(100)-oriented Si0.5Ge0.5 with a 2×1 surface whose dimer atoms each carry one H, etch step (*Ge)(*Si)(*SiH)GeH + HF(g) → (*Si)(*SiH)GeHF + *GeH (HF breaking the Ge-Ge back bond), at the Ge that starts bonded to H at 1.54, Si at 2.40, Si at 2.46 and Ge at 2.44 Å, whose 2.44 Å bond breaks, 1.22 nm² cell by RPBE//r2SCAN+rVV10 (remark: r2SCAN+rVV10 missed its lab check on barriers; one random arrangement of the alloy) → ΔE‡ relative to the adsorbed reactants 1.73 eV, ΔE‡ measured from the separated reactants 1.75 eV, reverse activation barrier 0.96 eV
HI(ads) → H(ads) + I(ads) on NiSi2(111) (Si termination) with 6.9 I nm⁻² preadsorbed, 1.15 nm² cell by rev-vdW-DF2 → I-H bond length in the transition state (breaking bond) 2.58 Å, ν‡ (magnitude of the imaginary frequency, fixed slab) 587 cm⁻¹, transition-state net Bader charge of the adsorbate -0.80 e, ZPE(TS) − ZPE(reactant state) -0.01 eV
SiMe2(NMe2)2 adsorbed on 4H-SiC(0001), with one H on each top Si atom, coverage 1.02 per nm², intact by ωB97M-V//r2SCAN+rVV10 (remark: not checked against measurements) → adsorption energy, negative when adsorption is favourable -0.52 eV
Mo3Si (Pm-3n), self-supporting film (orientation (110), thickness 1.12 nm), 13 atomic layers, both faces Si-terminated, 300 K, current along [1-10] by r²SCAN (remark: not checked against measurements) → ballistic conductance per unit width 6.24 G₀/nm, area-specific ballistic conductance G_bal/A 0.430 ×10¹⁵ S/m², ballistic conductance per unit area relative to bulk 0.551, bulk-normalized conductivity (CRTA, same τ as bulk) 0.301
orthorhombic Sb2Se3 (Pnma), iridium atom occupying an antimony lattice site (IrSb), on the 4c site with 6 Se neighbours at a mean 2.95 Å by r2SCAN+rVV10 (remark: this charge state isn't settled) → d_min(Ir–Se), q = +3 2.43 Å, Ir off-site displacement, q = +3 1.07 Å, d_min(Ir–Se), q = 0 2.46 Å, Ir off-site displacement, q = 0 0.19 Å, d_min(Ir–Se), q = -2 2.45 Å, Ir off-site displacement, q = -2 1.52 Å
non-crystalline La2Si2O7, one N2 molecule, at one cell's bottleneck, in a ring of 4 La, 1 Si and 5 O atoms, centred 0.95 Å from the nearest atom of the undisturbed glass, closest contact N to O 2.40 Å by rev-vdW-DF2 on r2SCAN+rVV10 geometries (remark: not checked against measurements; a learned potential made the glass; bonds of the glass change; a lower path may be missing) → overall permeation barrier along the optimal minimum-energy path (MEP) through the glass, referenced to the isolated gas species 2.33 eV, diffusion barrier (highest point on the lowest-barrier path through the glass, relative to the lowest-energy site) 1.67 eV
gas-phase adduct of Al(CH3O)(CH3)Cl with CH3OH preceding protonolysis to Al(CH3O)2Cl and CH4, singlet by ωB97X-D3(BJ) → scissile Al–C bond distance 1.94 Å, Mayer bond order of the Al–C bond broken in the reaction 1.11, scissile H–O bond distance 0.97 Å, Mayer bond order of the H–O bond broken in the reaction 0.93, Al–O distance (bond formed in the reaction) 1.97 Å, MBO(Al–O) for the bond formed during the reaction 0.49
corundum (Al2O3), carbon–carbon complex (CAl–CAl), charge +4, Ci symmetry, local vibrational mode: the 4th highest of 6, shared by the defect's C and C by r²SCAN (remark: its lab check passed, but had no case like this) → Δω_harm (¹²C→¹³C at both defect C atoms) -38.2 cm⁻¹
bare Pt(111) surface, band of the symmetric Pt-O stretch of O bonded to three Pt (one mode per cell) at the reacting site after the step MoO2Cl2 → MoOCl2* + O*, 1.1 nm² cell by PBEsol (remark: such values missed their lab check in r2SCAN+rVV10; the product may have lower forms) → harmonic vibrational frequency 455 cm⁻¹
CoSi2 (Fm-3m), cleavage along a (111) plane doped with Pd at Co sites, fluorite-type structure, 2.05 Pd per nm² or 1 per 4 primitive cells of the plane, neutral cell, cut between atomic planes 1.53 Å apart, with Si outermost on both sides by r²SCAN → traction at a rigid opening displacement of 0.25 Å 25.8 GPa, traction at a rigid opening displacement of 0.45 Å 28.8 GPa, traction at a rigid opening displacement of 0.65 Å 26.5 GPa, traction at a rigid opening displacement of 0.9 Å 20.9 GPa, traction at a rigid opening displacement of 1.4 Å 8.38 GPa, traction at a rigid opening displacement of 2.2 Å 1.85 GPa
ZnTe (F-43m) with N on 1.56% of the Te sites (2.8×10²⁰ cm⁻³), periodic array of neutral dopants, at the undoped r2SCAN+rVV10 lattice, no spin-orbit coupling by LAK on r2SCAN geometries (remark: not checked against measurements) → root-mean-square matrix element for hole scattering by dopants, multiplied by the cell volume, at wavevector transfer 0.45 Å⁻¹ and 0.14 eV from the band edge 7 eV Å³
amorphous InZnO_x (In/Zn = 1/5), O atom (neighbours Zn at 1.88 Å (which has 3 O), Zn at 2.03 Å (4 O), Zn at 2.03 Å (5 O), In at 2.15 Å (6 O)), defect-free, quenched sample 6 by r2SCAN ΔSCF (remark: not checked against measurements; a learned potential made the glass) → E_B(O 1s) − ⟨E_B(O 1s, defect-free film)⟩ -0.01 eV
wurtzite GaN (P63mc), Al on Ga's site next to Cd on Ga's site, charge 0, spin 1/2, about Cs symmetry, nucleus: Ga with 4 N at 1.94 to 1.95 Å, 1.95 Å from the atom with the most spin by r2SCAN on HSE06 geometries → ⁶⁹Ga quadrupolar coupling constant C_Q 9.87 MHz, atomic spin population (Voronoi partitioning) -0.003 electrons
amorphous In-Ga-Zn oxide (In:Ga:Zn = 2:1:1), O atom (bonded to 3 In and 1 Zn; 3.64 Å from the defect) at interstitial H (charge +1; as a hydroxyl; nearest metals In at 2.5 Å, In at 2.5 Å, Ga at 2.5 Å, Ga at 2.5 Å and In at 2.9 Å) by r²SCAN (remark: such values missed their lab check; a learned potential made the glass) → ¹⁷O quadrupole coupling constant (C_Q) -2.23 MHz, quadrupolar asymmetry parameter η_Q 0.44
AlInSSe2 monolayer (α-In2Se3 type, Se-Al-S-In-Se bottom to top), the polar form is the one with its fourfold metal below, uniform polarization reversal at fixed lattice, at the transition state by r2SCAN+rVV10 (remark: not checked against measurements) → longest In–Se bond length (4-fold coordinated In) 2.62 Å
amorphous GaZnO_x (Ga/Zn = 2/1), O atom (bonded to 3 Ga at 1.84 to 1.97 Å), defect-free, quenched sample 4 by r2SCAN with semicore states (remark: such values missed their lab check; a learned potential made the glass) → ¹⁷O quadrupole coupling constant (C_Q) 4.65 MHz
non-crystalline Zn2SiO4, reaction Zn-O + H2 → Zn-H + H-O of one molecule with one Zn-O bond, at one 2.01 Å bond picked for a low product, with the attacked Zn bonded to 5 O, and the leaving O to 1 Si and 2 Zn at angles of 95° and 140° to the bond by r2SCAN+rVV10 (remark: a learned potential made the glass; reducing the cations instead may be far more favourable) → calculated zone-center band gap of the transition-state supercell 2.81 eV, calculated Γ-point electronic gap of the cell in the reaction's final state 2.80 eV
OH-terminated α-cristobalite SiO2(101) with 4.9 single Si-OH groups per nm², band of the O-H stretch of hydrogen-bonded OH bonded to Si (the higher in wavenumber of 2 such; one mode per cell) at the reacting site before the step Sn-O-H* + HfCl4 → Sn-O-HfCl3* + HCl (earlier: SnCl4 binds at O-H and loses Cl as HCl, then H2O replaces the grafted group's Cl with OH, releasing HCl (three times)), 1.6 nm² cell by r2SCAN+rVV10 → bond length averaged over the stretching bonds 0.979 Å, Cartesian spring constant between the bonded atoms along the internuclear axis 41.1 eV/Å², HB length (H...O) 1.76 Å
wurtzite AlN (P63mc), interstitial O, net spin 1 μB at charge -1 and 0 μB at charge -2, in a metastable form at charge -2 by DD-r2SCAN (remark: one charge is never the lowest (negative U); one vibration describes it poorly; such values missed their lab check) → Huang–Rhys factor S for relaxation in charge state -1 from the geometry of charge state -2 36, ħω_eff, charge state q = -1, along the -1/-2 configuration coordinate 43 meV, Huang–Rhys factor S for relaxation in charge state -2 from the geometry of charge state -1 38, ħω_eff, charge state q = -2, along the -1/-2 configuration coordinate 47 meV, FWHM at 0 K of the luminescence from electron capture by a centre of charge -1 0.64 eV, emission linewidth at 0 K for hole capture by the -2 charge state 0.49 eV
CoCp2 adsorbed on Co/Si-terminated CoSi(100) precovered with 10.2 H per nm², 1.56 nm² cell by RPBE//rev-vdW-DF2 (remark: the same calculation in rev-vdW-DF2 missed its lab check on clean surfaces; includes a transfer of charge that depends on the cell, and is probably overstated) → surface binding energy of the adsorbate, E_b (negative if bound) -0.33 eV
Ga7AlAs8 (F-43m), phosphorus interstitial (P_{i}), an ordered alloy by DD-RSH-CAM (remark: a lower state may be missing; spin-orbit coupling matters here, and is left out; a charge may not be stable; this method missed its lab check) → transition level ε(1+/0) measured from the VBM 0.83 eV, transition level ε(1+/0) measured down from the CBM 0.88 eV, transition level ε(0/1-) measured from the VBM 0.88 eV, transition level ε(0/1-) measured down from the CBM 0.83 eV
amorphous In-Ga-Zn oxide (In:Ga:Zn = 1:3:6), Zn atom (bonded to 4 O; to 5 O without the defect; 2.63 Å from the defect) at interstitial H (charge -1; as a hydroxyl; nearest metals Zn at 2.3 Å, Zn at 2.3 Å, Zn at 2.6 Å, Zn at 2.7 Å and In at 2.8 Å) by HSE06 on r2SCAN geometries (remark: such values missed their lab check; a learned potential made the glass; metals trap two of the electrons, and in HSE06 such forms are almost never as stable as charge +1) → QCC C_Q for Zn-67 20.6 MHz
one P atom on free-standing monolayer 1H-MoS2 with a double S vacancy spanning both faces at minimum separation by transition-state theory on rev-vdW-DF2 on r2SCAN+rVV10 geometries (remark: not checked against measurements; bonds of the sheet break open; only between two bound sites, not for getting free; leaving the opening costs more; rough, by a factor of ten or more; no tunnelling) → log₁₀(k/s⁻¹) for through-sheet barrier crossing from the landing site at 25 °C -23.5, log₁₀(k/s⁻¹) for through-sheet barrier crossing from the landing site at 400 °C -3.3
hydrogen-terminated germanium (111) with one Ge-H bond per top-layer atom, etch step (*Ge)SiHCl2 + HF(g) → *GeH + SiHCl2F(g) (HF breaking the last Si-Ge back bond), 1.25 nm² cell by HSE06-D3(BJ)//r2SCAN+rVV10 (remark: its k-points omit Γ, so the gap may be too wide) → position of the slab's lowest empty electronic level after the step and loss of any gaseous product (vacuum level set to zero) -3.05 eV